{"formula": "hexagonal Al₃BN₄", "sg": "P-6m2", "xc": "HSEsol", "computed energy band gap [eV]": 3.5}
{"formula": "monoclinic Zr₂Au₄Zn₃", "sg": "C2/m", "xc": "vdW-DF3-opt1", "remark": "doubtful: it includes the strain energy of another functional's geometry", "E_f [eV per atom]": -0.4}
{"formula": "triclinic C₄H₁₀Br₂CuN₁₀", "sg": "P-1", "xc": "HSEsol", "remark": "doubtful", "electron band mass [m₀]": 7.19}
{"formula": "rhombohedral Zn₂SbTi₃O₈", "sg": "R-3m", "case": "+1% equibiaxial strain in (10-10)", "xc": "HSE06", "remark": "doubtful: the cells may differ in a second way, such as a distortion that only some of them made, so their differences needn't come from the stated change", "strain energy Es [meV atom⁻¹]": -3.036, "half-trace of the in-plane stress tensor (compression negative) [GPa]": 0.808}
{"formula": "orthorhombic copper zinc silicon sulfide", "sg": "Pmn2₁", "case": "uniaxial strain ε = +1.5% along [010]", "xc": "PBEsol", "electron band mass [m₀]": 0.21}
{"formula": "Rh2AgGe", "sg": "Fm-3m", "xc": "HISS+SOC", "density of states within about 0.4 eV of the Fermi energy [states/eV per atom]": 0.307}
{"formula": "monoclinic Ca₂Cu₃PdGe₂P₂", "sg": "C2", "case": "+0.8% equibiaxial strain in (001)", "xc": "r2SCAN", "lattice constant a [Å]": 5.785, "b-axis lattice constant [Å]": 10.17, "c [Å]": 5.708, "mass density [g/cm^3]": 5.780, "⟨dNN⟩ [Å]": 2.532, "minimum distance from Cu to its nearest neighbors [Å]": 2.378}
{"formula": "monoclinic Bi₂InS₄I", "sg": "C2/m", "case": "(001) biaxial strain, ε∥ = +3%, ε⊥ = 0", "xc": "r2SCAN", "strain energy Es [meV atom⁻¹]": 13.61, "half-trace of the in-plane stress tensor (compression negative) [GPa]": 2.499}
{"formula": "orthorhombic indium tantalate", "sg": "Cmcm", "case": "-2.4% equibiaxial strain in (001)", "xc": "optB88-vdW", "electron band mass [m₀]": 0.59}
{"formula": "alpha-YDS", "sg": "P-1", "case": "uniaxial strain ε = +1% along [001]", "xc": "HSE06", "computed energy band gap [eV]": 6.5}
{"formula": "cubic Rh₇Co", "sg": "Fm-3m", "xc": "optB86b-vdW", "remark": "not the ground state", "computed energy band gap [eV]": 0.0}
{"formula": "triclinic Ti₂TaMoC₃", "sg": "P-1", "case": "ordered P-1 structure with 60% unlike-atom pairs", "xc": "HSE06", "remark": "doubtful: it includes the strain energy of another functional's geometry", "E_f [eV per atom]": -0.7}
{"formula": "Sr5PbS6", "sg": "P-31m", "xc": "PET-MAD-S 1.6 (machine-learned potential)", "G_Hill [GPa]": 30.87, "Hill-averaged Young's modulus [GPa]": 77.15, "elastic tensor component C11 [GPa]": 85.91, "elastic tensor component C12 [GPa]": 35.68, "elastic tensor component C13 [GPa]": 26.74, "elastic tensor component C33 [GPa]": 113.6}
{"formula": "monoclinic scandium tantalate", "sg": "P2₁", "case": "+1.5% shear, axes [100] and [010]", "xc": "r2SCAN", "remark": "doubtful: the cell may not be fully relaxed", "electron band mass [m₀]": 2.23}
{"formula": "trigonal GaAl₄BP₆", "sg": "P3m1", "case": "lattice parameters set to GaAl₄BAs₆ values", "xc": "LAK", "computed lowest direct bandgap [eV]": 1.106}
{"formula": "Ti3VCrN5", "sg": "R3m", "case": "-1% biaxial strain in the (0001) plane", "xc": "HSE06", "remark": "doubtful", "mean atomic volume [Å³ per atom]": 9}
{"formula": "CsCuF6", "sg": "R-3", "case": "+1.5% biaxial strain in the (10-10) plane, other dimensions held", "xc": "HSE06", "⟨dNN⟩ [Å]": 1.933, "minimum distance from F to its nearest neighbors [Å]": 1.752, "longest center-to-vertex distance in the F coordination polyhedron [Å]": 1.753}
{"formula": "trigonal TiPt₂Se₅Te", "sg": "P3m1", "xc": "HSE06", "computed energy band gap [eV]": 0.0}
{"formula": "orthorhombic Ir₃Co₂", "sg": "Cmmm", "xc": "HSE06", "computed energy band gap [eV]": 0.0}
{"formula": "CrCo8", "sg": "I4/mmm", "case": "+2.4% uniaxial strain along [100], other dimensions held", "xc": "SevenNet-0 (machine-learned potential)", "strain energy Es [meV atom⁻¹]": 3.922, "tension-positive uniaxial stress [GPa]": 4.936}
{"formula": "orthorhombic Hf₃InP", "sg": "Cmcm", "case": "uniaxial strain ε = +1.6% along [010]", "xc": "HSE06", "mean atomic volume [Å³ per atom]": 21}
{"formula": "LaBiS", "sg": "P4/nmm", "xc": "LAK", "computed energy band gap [eV]": 0.0}
{"formula": "WAs", "sg": "Cmcm", "case": "+3% biaxial strain in the (001) plane", "xc": "LDA", "mean atomic volume [Å³ per atom]": 16}
{"formula": "hexagonal FeCoPb", "sg": "P6₃/mmc", "xc": "TPSS", "density of states within about 0.2 eV of the Fermi energy [states/eV per atom]": 1.006, "spin polarization P close to the Fermi level [%]": -63.01, "maximum local spin moment [μB]": 2.799}